Crystal	Symmetry	Functional	Result
AlCuSe4Zn2	I-42m	the study of doping limits (r²SCAN+rVV10, against HSE06's band edges)	E_CBM − E_pin for n-type doping 0.98 eV; lowest Fermi level attainable by p-type doping, referenced to the VBM 0.27 eV; doping limit (lesser of n-type and p-type) 0.27 eV
Ca2Ni3O8	C2/m	the study of doping limits (r²SCAN, against HSE06's band edges)	E_CBM − E_pin for n-type doping -0.38 eV; lowest Fermi level attainable by p-type doping, referenced to the VBM 0.89 eV
CdZnS2	I-42d	the study of doping limits (r²SCAN, against HSE06's band edges)	E_CBM − E_pin for n-type doping -0.42 eV; lowest Fermi level attainable by p-type doping, referenced to the VBM -0.14 eV
RuSi2	Cmce	the study of doping limits (r²SCAN, against HSE06's band edges)	E_CBM − E_pin for n-type doping 0.13 eV; lowest Fermi level attainable by p-type doping, referenced to the VBM -0.69 eV; doping limit (lesser of n-type and p-type) -0.69 eV